With r2SCAN, we obtain for MnCo₅Zn₂ (space group #139) an average volume per atom of 12 A^3/atom.
With PET-OMat-S (machine-learned potential), we obtain for Hf2Ni2GaBi (space group I-42d) an average volume per atom of 19 A^3/atom.